First-principles data

Task: estimate the r²SCAN result for Fe62B20Mo10W8 metallic glass (remark: a learned potential made the glass; this method failed its lab check).
Answer: phonon contribution to the thermal conductivity at 300 K 0.69 W/(m K)